DFT results

| formula | system | method | remark | result |
|---|---|---|---|---|
| fluorinated α-Al2O3(0001), with 5.1 terminal F and 5.1 bridging F per nm² | etch step *AlF2 + HF(g) → *AlF2-F + H (on 1 O) (HF splitting its H-F bond), 1.37 nm² cell | RPBE//r2SCAN+rVV10 | not checked against measurements; other bonds change too; the product isn't quite the equation's | reaction energy (from the separated reactants to the product) 0.07 eV |
| reaction Rh(cod)(Cp)* → Rh(cyclo[CCHCHCHCH])(cod)* + H* on Rh(111) precovered with 1.3 (Cp) per nm² | 1.57 nm² cell, cod: 1,5-cyclooctadiene | optB88-vdW//rev-vdW-DF2 | the same calculation in rev-vdW-DF2 missed its lab check on clean surfaces' barriers; any barrier to entering the layer is left out | energy of the transition state relative to the gas-phase reactant -0.99 eV |
| Si(111) terminated with one H per outermost Si atom | etch step (*Si)SiBr3 + Br(g) → *Si• + SiBr4(g) (Br• breaking the last Si-Si back bond), 1.15 nm² cell | r2SCAN+rVV10 | without the halogen atom's spin-orbit coupling | zero-point correction to the adsorption energy before reaction 0.01 eV; zero-point correction to the reaction energy (from the separated reactants to the separated products) 0.01 eV |
| bilayer of α-In2Se3-type In2S3 (fourfold side down) in AbBcA BaAcB stacking | sites lettered from the bottom, anions in capitals | r2SCAN+rVV10 | not checked against measurements; rough, as the gap is nearly or fully closed; a layer's own planes slip at some shifts, so it may keep its form only by symmetry | valence band maximum relative to the vacuum above (at 0.25 of the way from Γ to M) -7.410 eV; share of the valence band maximum on layer 1 from the bottom 0.00 %; share of the valence band maximum on layer 2 from the bottom 100 %; conduction band minimum relative to the vacuum above (at Γ) -7.312 eV; share of the conduction band minimum on layer 1 from the bottom 96 %; share of the conduction band minimum on layer 2 from the bottom 4 % |
| HfCp2Me2 adsorbed on Ru(0001), with a full layer of H in fcc hollows | coverage 0.99 per nm², intact | vdW-DF2 | not checked against measurements | adsorption energy (negative if bound) -0.59 eV |
| amorphous In-Ga-Zn oxide (In:Ga:Zn = 1:3:6) | Zn atom (bonded to 4 O; 2.29 Å from the defect) at an O vacancy holding one H (charge -1; as H on metal; the missing O was bonded to 1 Ga and 3 Zn; nearest metals Zn at 1.4 Å, Zn at 1.4 Å, Zn at 1.6 Å, Zn at 3.4 Å and Zn at 3.4 Å) | LAK on r2SCAN geometries | such values missed their lab check; a learned potential made the glass; metals trap two of the electrons, and in HSE06 such forms are almost never as stable as charge +1 | quadrupole coupling C_Q of ⁶⁷Zn 19.0 MHz |
| wurtzite Ga0.75Sc0.25N doped with 16.7% Gd on the cation sites | stress-free, one quasi-random Ga28Sc12Gd8N48 cell | LDA | not checked against measurements | electromechanical coupling kt² 15.7 % |
| monoclinic P21/c Hf0.5Zr0.5O2 with 6.25% cation-site Cd doping and 3.12% of O sites vacant for charge compensation | stress-free, one quasi-random Hf15Zr15Cd2O62 cell | HSE06 | not checked against measurements | shortest edge of the pseudocubic cell 5.148 Å; middle edge of the pseudocubic cell 5.201 Å; longest edge of the pseudocubic cell 5.322 Å |